Computed values

Calculations on the reaction 1/2 F2(g) → F(surface) on F-covered (7.7 per nm²) rearranged C54-TiSi<sub>2</sub>(001), starting from the bare surface (1.57 nm² cell) with r2SCAN+rVV10 (remark: not checked against measurements; a rebuilt layer, which a real surface needn't reach) yield an average reaction energy from zero to this coverage of -4.46 eV and a mean reaction energy between 5.1 nm⁻² and this coverage of -4.19 eV.

With r2SCAN+rVV10, we obtain for the reaction OH(surface) + HCl(g) → Cl(surface) + H2O(g) on hydroxylated monoclinic ZrO<sub>2</sub>(001), with 7.5 bridging OH per nm², after replacing 0.9 OH per nm² by Cl (1.07 nm² cell) (remark: not checked against measurements) an average reaction energy from zero to this coverage of -0.01 eV.

With r2SCAN+rVV10, we obtain for the reaction 1/2 Cl2(g) → Cl(surface) on Au(111) surface carrying 1.1 adsorbed chlorine atoms per nm², with no termination before adsorption (0.87 nm² cell) (remark: this method missed its lab check) an average reaction energy from zero to this coverage of -1.34 eV.

With rev-vdW-DF2//r2SCAN+rVV10, we obtain for the reaction H2O(g) → O(surface) + H2(g) on NiSi(010) (Pnma, b < a and b < c) with 7.1 O atoms per nm² adsorbed on the clean surface (1.13 nm² cell) (remark: not checked against measurements; a rebuilt layer, which a real surface needn't reach; the starting surface has a lower form) an average reaction energy from zero to this coverage of -1.34 eV.

Calculations on the reaction 1/2 N2(g) → N(surface) on initially bare Rh(111), after adsorbing 4.0 N per nm² (0.75 nm² cell) with rev-vdW-DF2//r2SCAN+rVV10 (remark: r2SCAN+rVV10 missed its lab check; its electronic state is in doubt; r2SCAN+rVV10's magnetism here may be an artefact) yield an average reaction energy from zero to this coverage of -0.39 eV and a mean reaction energy between 1.3 nm⁻² and this coverage of -0.34 eV.

Calculations on the reaction O(surface) + F2(g) → 2 F(surface) + 1/2 O2(g) on initially bare tetragonal SrTiO3(001), SrO-ended, after replacing 9.9 O per nm² by 2 F each (1.21 nm² cell) with rev-vdW-DF2//r2SCAN+rVV10 (remark: not checked against measurements; a rebuilt layer, which a real surface needn't reach) yield an average reaction energy from zero to this coverage of -5.17 eV.

Calculations on the reaction 1/2 O2(g) → O(surface) on Ta(110) surface carrying 1.1 adsorbed oxygen atoms per nm², with no termination before adsorption (0.92 nm² cell) with RPBE//r2SCAN+rVV10 (remark: r2SCAN+rVV10 missed its lab check) yield an average reaction energy from zero to this coverage of -4.56 eV.

Calculations on the reaction O(surface) + 2 HF(g) → 2 F(surface) + H2O(g) on (101)-oriented α-cristobalite SiO<sub>2</sub> whose surface, originally holding 4.9 F/nm², has lost 2.5 O/nm² and gained 2 F for every O lost (1.63 nm² cell) with r2SCAN+rVV10 (remark: not checked against measurements) yield a mean reaction energy between 1.8 nm⁻² and this coverage of -0.98 eV.

With HSE06//r2SCAN+rVV10, we obtain for the reaction N(surface) + 3/2 Br2(g) → 3 Br(surface) + 1/2 N2(g) on reconstructed clean β-Si<sub>3</sub>N<sub>4</sub>(0001) surface after replacement of 2.7 N atoms per nm² with 3 Br each (1.50 nm² cell) (remark: not checked against measurements; a rebuilt layer, which a real surface needn't reach; its edge-sharing tetrahedra may be unusually reactive) an average reaction energy from zero to this coverage of -5.02 eV.

Calculations on the reaction H(g) → H(surface) on initially bare Nb(110), after adsorbing 1.1 H per nm² (0.92 nm² cell) with r2SCAN+rVV10 (remark: this method missed its lab check) yield an average reaction energy from zero to this coverage of -3.41 eV.

With r2SCAN+rVV10, we obtain for the reaction NH2(surface) + 1/2 Cl2(g) → Cl(surface) + 1/2 N2(g) + H2(g) on GaN(0001) (initially 0.75 ML NH<sub>2</sub> + 0.25 ML NH<sub>3</sub> filling the Ga top sites) with 8.6 Cl atoms per nm² in place of NH<sub>2</sub> (1.05 nm² cell) (remark: not checked against measurements; the polar slab has an unscreened field) an average reaction energy from zero to this coverage of -0.80 eV.

With RPBE//r2SCAN+rVV10, we obtain for the reaction H2O(g) → O(surface) + H2(g) on initially bare cubic TaN(100), after adsorbing 15.6 O per nm² (0.77 nm² cell) (remark: not checked against measurements; a rebuilt layer, which a real surface needn't reach; r2SCAN+rVV10's magnetism here may be an artefact; the slab may be too thin; the starting surface has a lower form) an average reaction energy from zero to this coverage of -1.29 eV.

Calculations on the reaction S(g) → S(surface) on W(110) surface carrying 10.6 adsorbed sulfur atoms per nm², with no termination before adsorption (0.85 nm² cell) with r2SCAN+rVV10 (remark: this method missed its lab check) yield an average reaction energy from zero to this coverage of -5.76 eV.

With r2SCAN+rVV10, we obtain for the reaction 1/2 N2(g) → N(surface) on initially bare CoSi2(111), ending in a Si-Co-Si trilayer, after adsorbing 16.4 N per nm² (1.10 nm² cell) (remark: not checked against measurements; a rebuilt layer, which a real surface needn't reach; r2SCAN+rVV10's magnetism here may be an artefact) an average reaction energy from zero to this coverage of -1.39 eV and a mean reaction energy between 12.8 nm⁻² and this coverage of -1.19 eV.

With r2SCAN+rVV10, we obtain for the reaction 1/2 I2(g) → I(surface) on bare TiN(100) following iodine adsorption, 2.8 × 10¹⁴ cm⁻² I added (0.71 nm² cell) (remark: not checked against measurements) an average reaction energy from zero to this coverage of -1.96 eV and a mean reaction energy between 1.4 nm⁻² and this coverage of -1.80 eV.

With rev-vdW-DF2//r2SCAN+rVV10, we obtain for the reaction H(g) → H(surface) on H-saturated Ge(110) (one H bonded to each top Ge atom) after 1.5 H per nm² has been adsorbed (1.36 nm² cell) (remark: r2SCAN+rVV10 missed its lab check on metals; a rebuilt layer, which a real surface needn't reach) an average reaction energy from zero to this coverage of -2.11 eV.

With r2SCAN+rVV10, we obtain for the reaction HI(g) → I(surface) + 1/2 H2(g) on initially bare Ir(100), after adsorbing 0.9 I per nm² (1.18 nm² cell) (remark: this method missed its lab check) an average reaction energy from zero to this coverage of -2.74 eV.

With RPBE//r2SCAN+rVV10, we obtain for the reaction HBr(g) → Br(surface) + 1/2 H2(g) on initially bare Ag(111), after adsorbing 1.2 Br per nm² (0.86 nm² cell) (remark: r2SCAN+rVV10 missed its lab check) an average reaction energy from zero to this coverage of -0.60 eV.

Calculations on the reaction H(g) → H(surface) on bare rutile SnO<sub>2</sub>(110) after adsorption of 14.0 H per nm² (1.29 nm² cell) with RPBE//r2SCAN+rVV10 (remark: not checked against measurements; a rebuilt layer, which a real surface needn't reach; electrons probably enter the slab's conduction band, so it's sensitive to the cell and method; sensitive to the slab's thickness) yield an average reaction energy from zero to this coverage of -2.78 eV.

Calculations on the reaction Cl(g) → Cl(surface) on Cl/Si<sub>0.5</sub>Ge<sub>0.5</sub>(100)-p(2×2) (buckled dimers) at 3.3 Cl nm⁻², from the clean surface (1.23 nm² cell) with r2SCAN+rVV10 (remark: this method missed its lab check on metals; one random arrangement of the alloy) yield an average reaction energy from zero to this coverage of -3.93 eV.

With r2SCAN+rVV10, we obtain for the reaction H(g) → H(surface) on initially bare NbN(100), after adsorbing 5.2 H per nm² (0.78 nm² cell) (remark: not checked against measurements; a rebuilt layer, which a real surface needn't reach) an average reaction energy from zero to this coverage of -2.40 eV.

With r2SCAN+rVV10, we obtain for the reaction HCl(g) → Cl(surface) + 1/2 H2(g) on Co(0001) surface carrying 9.5 adsorbed chlorine atoms per nm², with no termination before adsorption (0.63 nm² cell) (remark: this method missed its lab check) an average reaction energy from zero to this coverage of -1.33 eV.

Calculations on the reaction H(surface) + HCl(g) → Cl(surface) + H2(g) on H-terminated 4H-SiC(000-1) (one H per top C) with 6.1 H per nm² replaced by Cl (0.98 nm² cell) with HSE06//r2SCAN+rVV10 (remark: r2SCAN+rVV10 missed its lab check on metals; on the hexagonally stacked one of this polytype's two terraces) yield an average reaction energy from zero to this coverage of 1.21 eV and a mean reaction energy between 3.1 nm⁻² and this coverage of 1.44 eV.

With RPBE//r2SCAN+rVV10, we obtain for the reaction HF(g) → HF(surface, split or whole) on HF-adsorbed rutile GeO<sub>2</sub>(110) (surface density 8.4 HF nm⁻², no preadsorbed species) (1.07 nm² cell) (remark: not checked against measurements; sensitive to the slab's thickness) an average reaction energy from zero to this coverage of -0.65 eV and a mean reaction energy between 5.6 nm⁻² and this coverage of -0.32 eV.